1. Pd2Ca3As4 [#12], neutral calcium-on-palladium antisite (Ca_Pd), relative to the pure elements, supercell of 36 atoms: GGA-PBEsol ΔEf 0.6 eV
2. AuSrP [#198], substitutional potassium on the strontium site (K_Sr), sublattice concentration 1/8: HSE calculated maximum gap around the Fermi energy 1.018 eV, calculated E_gap (HOMO-LUMO) 0.000 eV
3. Sr2OPo [#129]: GGA-PBEsol hole conductivity effective mass (directional harmonic mean) 0.503 m_0, G_VRH 21.07 GPa, isotropic Young's modulus in the Voigt–Reuss–Hill (VRH) scheme 54.58 GPa, elastic modulus C11 74.44 GPa, elastic modulus C12 57.38 GPa
4. TaNi4Ga [C2/m], (010) surface, 7.8 Å film: HSE (remark: doubtful: it includes the strain energy of another functional's geometry) surface formation energy 2.4 J/m2
5. CuPtRhNb [#119], (100) surface, thickness t = 7.8 Å: vdW-DF3-opt1 (remark: doubtful: it includes the strain energy of another functional's geometry) surface formation energy 2.8 J/m2
6. ThPdPb [F-43m], Ir substituting for Pd, 1 in 8: HSE (remark: doubtful: it includes the strain energy of another functional's geometry) energy of substitution 0.6 eV
7. Cu9Ag [#12], (010) surface, thickness t = 3.6 Å: GGA-PBEsol surface formation energy 1.7 J/m2
8. TiWHf2C4 [#160], (11-20) surface, thickness t = 6.3 Å: r²SCAN DOS near EF (about ±0.2 eV) 0.350 states/eV per atom
9. Li3NbO4 [P2/c], Zn substituting for Li (site 2 of 3), 1 in 12: MACE-MPA-0 (machine-learned potential) energy of substitution 2.4 eV
10. Al2CuNi2Ti [#38], neutral boron interstitial (B_i), calculated in a cell of 24 atoms: GGA-PBEsol DOS near EF (about ±0.4 eV) 0.610 states/eV per atom
11. Sc7Si2Te2 [#44], substitutional gallium on the silicon site (Ga_Si), sublattice concentration 1/6: HSE energy of substitution 0.5 eV
12. Ti2Ba3S7 [#139], neutral vacant titanium site (Va_Ti), relative to the pure elements, supercell of 24 atoms: GGA-PBEsol (remark: doubtful: the cell's symmetry or starting geometry may have kept it from a lower structure) ΔEf 7.4 eV